| Crystal | Symmetry | Case | Theory | Result |
|---|---|---|---|---|
| RaMnFe4O8 | P31c | - | r2SCAN+U | crystallographic density Dx 5.87 g cm⁻³; E_hull (compound itself excluded from the hull) 51 meV atom⁻¹ |
| trigonal Fe2 Mn6 Nb3 Zr1 | P3m1 | (01-11) slab | r2SCAN | surface formation energy 2.35 J/m^2 |
| Ba3LaMo3O12 | R3c | - | r2SCAN+U | E_f -2.62 eV per atom |
| SrMnSi2O6 | I4/m | - | r2SCAN+U | crystallographic density Dx 3.72 g cm⁻³ |